Computed values

[hybrid DFT (HSE06)] otavite (cadmium carbonate): calculated lowest direct band-gap energy E_dir = 5.606 eV
[PBE+D3(BJ)] P₂Se₃ (diphosphorus triselenide) (P2₁/c, No. 14) (remark: doubtful): direction-averaged hole mass m_h (harmonic mean) = 0.977 m₀
[DFT (PBE)] ScCdInO4 (R3m): effective mass of electrons = 0.26 m₀
[DFT (PBEsol)] Fe3ZnN (Pm-3m): DOS within ~0.2 eV of E_F = 0.930 states/eV per atom, DOS spin polarization near E_F = 3.66 %, largest local magnetic moment (spin contribution) = 1.553 μ_B